First-principles data

V₂HfO₆ (C2/m) by r2SCAN+U, with HSE06's ε∞ -> static permittivity 15.4